r2SCAN predicts that H interstitial in a monoclinic HfO2(010) stack sandwiched between TiN(001) electrodes, with 7.5 more O atoms per nm² (2.1 angstrom from the electrode's outer atomic plane at interface no. 1, 9.4×10¹³ per square centimetre) (remark: one site in one model) has a number of Bader electrons that the electrode gains from the defect of 0.42, a length of the H atom's shortest bond, to O of 0.990 Å and a Bader charge of the H atom of 0.64 e.
r2SCAN gives interstitial H in a stack of orthorhombic Hf0.5Zr0.5O2 between TiN(111) electrodes (8.0 Å from the electrode's outer plane at interface 1, in the orthorhombic Hf0.5Zr0.5O2, 6.3×10¹³ per cm²) (remark: one site in one model) a number of Bader electrons that the electrode gains from the defect of 0.10, a Bader charge of the H atom of -0.56 e and a length of the H atom's shortest bond, to Zr of 2.13 Å.
r2SCAN gives F on O's site in a stack of monoclinic ZrO2(010) between TiN(001) electrodes with 5.5 more O per nm² (2.0 Å from the electrode's outer plane at interface 1, at a site bonded to 1 Ti + 2 Zr, 9.2×10¹³ per cm²) (remark: one site in one model) a number of Bader electrons that the electrode gains from the defect of 0.35, a length of the F atom's shortest bond, to Ti of 2.08 Å and a Bader charge of the F atom of -0.79 e.
r2SCAN gives an oxygen vacancy in an O-rich W(110)/a-HfO2/W(110) stack (6.2 additional O per nm²) (within the amorphous HfO2 layer, d = 5.7 Å from the electrode's outermost plane, interface 1, 4 Hf neighbours, 8.8×10¹³ cm^-2) (remark: one site in one model; includes another atom's leaving its site) a number of Bader electrons that the electrode gains from the defect of 0.80 and a shortest distance across the vacancy, Hf-Hf of 3.68 Å.
HSE06 predicts that Mg on Al's site in a stack of amorphous Al2O3 between Mo(110) electrodes with 6.2 more O per nm² (2.5 Å from the electrode's outer plane at interface 1, at a site bonded to 5 O, 8.9×10¹³ per cm²) (remark: one site in one model) has a number of Bader electrons that the electrode gains from the defect of -0.39 and a Bader charge of the Mg atom of 1.74 e.